amorphous InGaZnO₄ quenched at 3 K/ps, Zn atom (neighbours O at 1.99, 1.99 and 2.02 Å; H at 1.73 Å; nearest metal Ga at 3.08 Å; 1.73 Å from the defect) at interstitial H (charge -1; as H on metal; nearest metals Zn at 1.7 Å, Ga at 1.8 Å, Ga at 3.0 Å, Zn at 3.3 Å and Ga at 3.3 Å) / r²SCAN ΔSCF (remark: not checked against measurements; a learned potential made the glass; usually not the lowest form at this charge; includes a lasting rearrangement of the glass; without the cell's charged background, about 0.2 eV higher per unit of positive charge) / XPS chemical shift ΔE_b of the Zn 2p level relative to its mean in the defect-free film: -0.23 eV